DFT results

With LAK, we obtain for TiZr2HfSi4 (space group Pm, #6) (-3% (001) biaxial strain) a calculated VBM–CBM gap of 0.0 eV.